First-principles data

We ran B2GP-PLYP-D3(BJ)//ωB97X-D3(BJ) on the gas-phase dissociation Cu(acac)(OH2) → Cu(acac) + H2O (acac: acetylacetonato) (remark: not checked against measurements) and found that its bond dissociation energy at 0 K is 0.69 eV.
When a C atom (in C4H10NSi; bonded to 3 H and C; one of 2 alike) of reacted SiH3(NEt2) (split into C4H10NSi (on Ir) and 3 × H (on Ir)) on bare Ir(111) (coverage 0.98 per nm²) is calculated with PBEsol ΔSCF on r²SCAN+rVV10 geometries (remark: its lab check passed, but had no case like this; other products may be lower; the hole is probably overscreened in this small cell; a charge-transfer final state, so the main line may lie higher), the core-level C 1s binding energy (from the Fermi level, calibrated to one measured line) is 284.59 eV.
When bis(tert-butylimido)bis(dimethylamido)molybdenum adsorbed on a full inhibitor layer of 3-hexyne (bound by hexyne → C6H9* + ½ H2; 3.3 per nm²), less one molecule per cell, on Mo(110) (clean surface) (A = 1.54 nm² per cell) is calculated with r²SCAN+rVV10 (remark: not checked against measurements), the molecular adsorption energy (negative if bound) is -0.94 eV.
We ran LDA on perovskite SrHfO3 with 1 Y for Hf and 1 Nb for Hf in 8 formula units (lowest arrangement found, stress-free, space group P-1, pseudocubic axes a ≤ b ≤ c) (remark: the same calculation in PBEsol on the r2SCAN+rVV10 structure missed its lab check) and found that its optical permittivity along a is 4.53, its optical permittivity along b is 4.57 and its optical permittivity along c is 4.53.
We ran HSE06 on r²SCAN geometries on an O atom (bonded to 1 In, 1 Ga and 1 Zn at 1.81 to 2.17 Å) in amorphous InGaZnO4 (cooled at 3 K/ps) (defect-free, quenched sample 4) (remark: such values missed their lab check; a learned potential made the glass) and found that its quadrupole coupling C_Q of ¹⁷O is 5.87 MHz.
We ran r²SCAN on an O atom (neighbours Ga at 1.85 Å (which has 4 O), Ga at 1.86 Å (3 O), Ga at 1.95 Å (5 O); 2.91 Å from the defect) at an O vacancy holding one H (charge +1; as H on metal; the missing O was bonded to 3 Ga; nearest metals Ga at 1.7 Å, Ga at 2.5 Å, Ga at 2.6 Å, Ga at 3.6 Å and Ga at 3.6 Å) in amorphous-phase Ga2O3 (remark: such values missed their lab check; a learned potential made the glass; includes a lasting rearrangement of the glass) and found that its quadrupole coupling C_Q of ¹⁷O is 6.25 MHz and its field-gradient asymmetry η is 0.13.
When Ti diffusing by the vacancy mechanism in tungsten disilicide (WSi2) in I4/mmm (W-site substitutional–vacancy pair, vacancy also on the W site) is calculated with PBEsol on r²SCAN geometries (remark: the same calculation in r2SCAN missed its lab check; may not be converged with the cell's size; an upper bound), the activation energy of diffusion at a fixed vacancy concentration is 6.72 eV.
When the gas-phase reaction [In(NHMe)3]2 → 2 In(NHMe)3 is calculated with CCSD(T)//PBE0-D3(BJ) (remark: not checked against measurements), the dissociation enthalpy at 298 K is 206.0 kJ/mol.
When a freestanding (111) thin film (t = 1.15 nm) of aluminum (Al) in Fm-3m (thickness: 5 atomic layers, top-side adsorbate: ordered F at 7.3 atoms/nm², temperature: 300 K, transport direction: [1-21]) is calculated with r²SCAN (remark: not checked against measurements), the ballistic conductance per width is 16.2 G₀/nm, the ballistic conductance per cross-sectional area is 1.09 ×10¹⁵ S/m², the ratio to the bulk's ballistic conductance per area is 0.767, the ratio to the bulk's conductivity (at the same constant relaxation time) is 0.549 and the ratio to the clean film's ballistic conductance (along the same crystal direction) is 0.764.
When an F atom (bonded to Mo; one of 3 alike) of intact adsorbed MoF6 on bare W(110) slab (0.88 nm⁻² coverage) is calculated with r²SCAN+rVV10 (remark: partly dissociated, with a bond stretched by over 18%; at best metastable, as a reacted form is lower), the bond length F-Mo is 1.86 Å and the height above the adsorbate-free surface's top heavy atom is 3.4 Å.
When cyclo[CH(O)CH2CHCHCHCH]* → cyclo[CCHCH2CH(O)CHCH]* + H* on Ru(10-15) is calculated with harmonic transition-state theory on r²SCAN+rVV10//rev-vdW-DF2 (remark: the same calculation in rev-vdW-DF2 missed its lab check on barriers), the log10 of the forward rate constant in s⁻¹ (200 °C) is 5.7, the log10 of the forward rate constant in s⁻¹ (300 °C) is 7.1, the log10 of the forward rate constant in s⁻¹ (400 °C) is 8.0 and the log10 of the backward rate constant in s⁻¹ (300 °C, per site at unit coverages) is 5.6.
We ran PBE0-D3(BJ)/SMD//B3LYP-D4 with no outer waters on the aqueous conversion of [Fe(NO3)(H2O)5]⁺ (octahedral, quintet, ligand bound by 1 O) to [Fe(NO3)(H2O)4]⁺ (octahedral, quintet, ligand bound by 2 O) (balanced by liquid water; ligand, in any protonation state: nitrate) (remark: not checked against measurements) and found that its standard Gibbs energy change at 25 °C is 7.4 kJ/mol.
When epsilon1-Cu3Ge in Pmmn ((111) top surface, current along [10-1], single crystal with fully diffuse surfaces, with the a axis shorter than b) is calculated with r²SCAN + a Boltzmann size-effect model (remark: not checked against measurements; its bulk resistivity comes from a calculation that missed its lab check), the square-wire resistivity at 295 K (5 nm wide) is 29.4 μΩ cm, the square-wire resistivity at 295 K (10 nm wide) is 18.3 μΩ cm and the square-wire resistivity at 295 K (20 nm wide) is 12.8 μΩ cm.
We ran r²SCAN on r²SCAN+rVV10 geometries on intact adsorbed 1,2,4-triazole on amorphous SiO2 with 4.1 OH groups/nm² (0.69 nm⁻² coverage) (remark: one small patch, and a learned potential made the glass; the surface is metastable, as it has a lower form) and found that its shift of the vacuum level by the adsorbate (relative to the adsorbate-free surface) is -0.13 eV.
When the dissociation step MoO(NH)(OH)(ad) → MoO(OH)(ad) + NH(ad) on β-Mo2N(001) with mixed Mo/N termination is calculated with harmonic transition-state theory on r²SCAN+rVV10//rev-vdW-DF2 (remark: the same calculation in rev-vdW-DF2 missed its lab check on barriers), the log10 of the forward rate constant in s⁻¹ (200 °C) is 3.7, the log10 of the forward rate constant in s⁻¹ (300 °C) is 5.3, the log10 of the forward rate constant in s⁻¹ (400 °C) is 6.4 and the log10 of the backward rate constant in s⁻¹ (300 °C, per site at unit coverages) is 1.5.
We ran scalar-relativistic PBE0 on the Nb–Tl pair (neutral atoms, isolated) (head-on impact, CM-frame energies, lowest electronic state obtained) (remark: not checked against measurements; lacks spin-orbit coupling, which matters here) and found that its distance of closest approach (at 1 eV) is 2.173 Å, its distance of closest approach (at 3 eV) is 2.051 Å, its distance of closest approach (at 10 eV) is 1.821 Å, its distance of closest approach (at 30 eV) is 1.552 Å and its distance of closest approach (at 100 eV) is 1.246 Å.
When Sr substituting for Si in 4H-silicon carbide (4H, Si(k) site, q = -2, free-carrier scattering neglected, directionally averaged) is calculated with r²SCAN + T-matrix and Boltzmann transport (remark: this method missed its lab check on dopants that give free carriers; the defect's scattering is probably a little low; may not be converged in the phonon mesh), the threshold defect concentration (lowering the lattice thermal conductivity at 300 K by 10%) is 1.8e+18 cm⁻³ and the threshold defect concentration (lowering the lattice thermal conductivity at 300 K by 50%) is 3.7e+19 cm⁻³.
When the gas-phase ligand-exchange reaction RhCl(CO)2 + SiH(CH3)3 → RhH(CO)2 + SiCl(CH3)3 is calculated with PBE0-D3(BJ)//ωB97X-D3(BJ) (remark: not checked against measurements), the transition-state enthalpy at 298 K (relative to the separated reactants, singlet path, step 1 of 2) is -95.3 kJ/mol.
When As on Hf's site in monoclinic HfO2 in P21/c (charge 0, spin 1/2, about C1 symmetry, nucleus: O with 3 Hf at 2.12 to 2.19 Å, 2.46 Å from the atom with the most spin) is calculated with DD-PBE0 on HSE06 geometries (remark: this charge is never the stable one), the isotropic ¹⁷O hyperfine coupling a is -59.3 MHz, the axial ¹⁷O hyperfine coupling b (A∥ = a + 2b) is -20.9 MHz, the quadrupole coupling eQVzz/h of ¹⁷O is -1.83 MHz and the net spin on the atom (in its Voronoi cell) is 0.132 electrons.
We ran r²SCAN+rVV10 on a substrate-free ZrO2 film with a thickness of 6 cation layers, cut parallel to the (001) plane of the polar Pca21 crystal (polar along c, F⁻ addition (positive face) paired with O-to-F exchange (negative face), 1 of each per cell, in-plane area 27 Å²) (remark: not checked against measurements) and found that its mean bond length of O bound to 4 cations (at the polarization's positive face) is 2.20 Å and its mean Bader charge of O bound to 4 cations (at the polarization's positive face) is -1.36 e.
When Hf(NEtMe)4 adsorbed on amorphous Si3N4 with 4.3 NH2 and 4.3 NH per nm² (not dissociated, surface concentration 0.43E14 cm-2) is calculated with ωB97M-V//r²SCAN+rVV10 (remark: not checked against measurements; partly dissociated, with a bond stretched by over 18%; one small patch, and a learned potential made the glass; the surface is metastable, as it has a lower form; a bond of the surface opens), the adsorption energy (negative if bound) is -1.51 eV.
We ran r²SCAN-D4//rev-vdW-DF2 on gaseous ZnCl2 in the saturated vapor over solid ZnCl2 (framework structure, space group Pna21, 4 formula units per primitive cell) (remark: the same calculation in rev-vdW-DF2 missed its lab check on differences between like compounds; melting and decomposition are ignored) and found that its mole fraction (at the temperature where the vapor pressure is 1 Torr) is 0.98.
When interstitial H in amorphous Ga-Zn oxide (Ga:Zn = 1:1) (162-atom sample no. 4) is calculated with DD-PBE0 + transition-state theory with r²SCAN prefactors (remark: a learned potential made the glass; the activation energy is too high, to judge by measurements), the activation energy of the defect's diffusivity (charge +1, 100 to 400 °C) is 1.29 eV and the log10 of the diffusivity's Arrhenius prefactor in cm²/s (charge +1, 100 to 400 °C) is -1.2.
When the gas-phase ligand-exchange reaction SiBr4 + AlH3 → SiHBr3 + AlH2Br is calculated with r²SCAN-D4//ωB97X-D3(BJ) (remark: not checked against measurements), the transition-state enthalpy at 298 K (relative to the separated reactants, singlet path, step 2 of 2) is -8.7 kJ/mol.
When V_O near the Al2O3/4H-SiC(0001) interface (4H-SiC(0001)/a-Al2O3, Si face, interface 1, 2.9 Å into a-Al2O3, site coordinated by 3 Al) is calculated with HSE06 (remark: one site in one model; includes a wider rearrangement of the stack; not converged with the cell's size; a lower structure may be missing; this method missed its lab check; includes rebonding), the mass-weighted displacement ΔQ between the charge states (+2/0) is 20.3 amu^½ Å.
We ran PBE0-D3(BJ)//ωB97X-D3(BJ) on the gas-phase dissociative electron attachment e⁻ + Ru(acac)(CO)2 → Ru(CO)2⁻ + acac (acac: acetylacetonato) (remark: not checked against measurements) and found that its thermochemical threshold energy at 0 K is 2.98 eV.
We ran HSE06 on r²SCAN geometries on an O atom (bonded to 2 In and 1 Ga at 1.83 to 2.15 Å) in amorphous In-Ga-Zn oxide (In:Ga:Zn = 2:1:1) (defect-free, quenched sample 7) (remark: such values missed their lab check; a learned potential made the glass) and found that its quadrupole coupling C_Q of ¹⁷O is 4.84 MHz.
When a regular Si-Si bond near the interface of Si4O5N2 on Si(001) (0.1 Å into the amorphous Si4O5N2 from interface 2, total charge 0, reaction: among the atoms of Si-Si + H2O, a step that breaks Si-Si and O-H and forms Si-H, Si-O and Si-H) is calculated with r²SCAN+rVV10 (remark: one path at one site in one model; a more direct path may be much lower; not checked against measurements), the forward barrier is 2.03 eV and the reverse barrier is 0.65 eV.
When an O atom (bonded to 3 W at 2.05 to 2.19 Å and 1 Hf at 2.06 Å; 1.3 Å outside the electrode's outer plane) in a stack of monoclinic HfO2(010) between W(110) electrodes is calculated with r²SCAN (remark: one small model of the interface), the Bader charge of O (ground state) is -1.29 e.
When the gas-phase reaction La(hfac)3 → La(hfac)2 + hfac (hfac: hexafluoroacetylacetonato) is calculated with r²SCAN-D4//PBE0-D3(BJ) (remark: not checked against measurements), the bond dissociation enthalpy at 298 K is 431.5 kJ/mol.
When an unsupported 8-cation-layer slab model of the (01-12) surface of α-Al2O3 (corundum, R-3c) (Miller indices based on a 4.8 × 4.8 × 13.0 Å unit cell, each surface carrying 1 extra O in peroxide form per 24 Å² cell) is calculated with r²SCAN+rVV10 (remark: not checked against measurements), the surface stress along the cell's 4.75 Å edge (positive if tensile) is -0.71 N/m, the surface stress perpendicular to the cell's 4.75 Å edge (positive if tensile) is 0.84 N/m and the magnitude of the shear surface stress along the cell's 4.75 Å edge is 0.00 N/m.
We ran r²SCAN+rVV10 on a shorted metal-ferroelectric-metal structure of Pca2_1 Hf0.5Zr0.5O2(001) with W(110) as top and bottom electrodes (8 cation planes thick, ordered alloy, bcc W strained to fit the film, abrupt single-domain model, polarization counted from cubic fluorite, with 1 O removed for each outermost cation at its top interface) (remark: not checked against measurements; such voltages were far off in lab checks, mostly with the wrong sign) and found that its built-in voltage (top electron barrier minus bottom, at zero displacement field) is -0.70 V.